Computed values

Calculations on the (110) surface of spinel Co2TiO4 (space group Fd-3m) (slab: large) with RPBE yield an adsorption energy of OOH by RPBE of 3.443 eV.
Calculations on the (10-1) surface of Ca2RhIrO6 (space group C2/m) with RPBE yield an adsorption energy of OOH by RPBE of 3.25 eV.
Calculations on the (0001) facet of Pt<sub>2</sub>SnTe<sub>3</sub> (space group P-3m1, #164) with RPBE (remark: relaxed again to a volume 9% larger than its try's) yield an adsorption energy of OOH by RPBE of 3.46 eV.